{"formula": "cubic strontium titanate", "sg": "Pm-3m", "case": "Cu on the Ti site", "xc": "DD-RSH-CAM", "remark": "less sure for a partly filled d or f shell; this method missed its lab check", "trap level E_t − E_v (-1/0) [eV]": 0.86, "trap depth E_c − E_t (-1/0) [eV]": 3.40, "trap level E_t − E_v (-2/-1) [eV]": 1.29, "trap depth E_c − E_t (-2/-1) [eV]": 2.98}
{"formula": "adsorbate-free W (110) facet", "case": "Si atom (in C5H15N2Si; bonded to 2 N and C, and to 2 W of the surface) of reacted SiMe2(NMe2)2 (split into C5H15N2Si (on W) and CH3 (on W)), surface coverage 0.88 nm⁻²", "xc": "PBEsol ΔSCF on r2SCAN+rVV10 geometries", "remark": "not checked against measurements; other products may be lower", "core-level Si 2p3/2 binding-energy shift (relative to Si bonded to 2 N and 2 C in gaseous SiMe2(NMe2)2, after adding the adsorbate-free surface's work function) [eV]": -0.75}
{"formula": "Be-alloyed rock-salt MgO containing 1 Be in place of Mg per 16 formula units", "case": "film orientation: (001), biaxial strain: 0%, SG: R3m, axes: pseudocubic, a ≤ b", "xc": "r2SCAN+rVV10", "remark": "not checked against measurements; includes local shifts around the defects", "average polar displacement of Mg along a [Å]": 0.017, "average b-axis polar displacement of magnesium atoms [Å]": 0.017, "c component of the average Mg polar displacement [Å]": 0.017, "ionic polarization calculated from formal charges [μC cm⁻²]": 11.3}
{"formula": "low-density amorphous InGaZnO4 (4.75 g/cm³)", "case": "Ga atom (bonded to 4 O at 1.81 to 1.88 Å), undefected host, quenched structure no. 2", "xc": "r2SCAN with semicore states", "remark": "such values missed their lab check; a learned potential made the glass", "⁷¹Ga quadrupole coupling C_Q (eQV_zz/h) [MHz]": -19.2}